Calculated properties

| Formula | Space group | Method | CIE L* | CIELAB red-green coordinate a* | Yellowness (b*) | C* (CIELAB color) |
|---|---|---|---|---|---|---|
| YSc2Au4Zn | R-3m | r²SCAN | 80 | 4 | 15 | 15 |
| La3InAl2 | P-3m1 | r²SCAN | 81 | -2 | -5 | 6 |
| Sc8P4Se3 | C2/m | r²SCAN | 60 | 2 | -6 | 7 |
| Mg4InSn5 | P4/mmm | r²SCAN | 92 | -2 | 0.00 | 2 |
| YPdB4 | I4/mmm | r²SCAN | 74 | 3 | 10 | 11 |
| Zr2ZnIn5 | Pbam | r²SCAN | 80 | -6 | -2 | 6 |
| NaHg5 | Cmmm | r²SCAN | 78 | 1 | -10 | 10 |
| Mg3PtCu2 | P-3m1 | r²SCAN | 89 | 0.00 | 3 | 3 |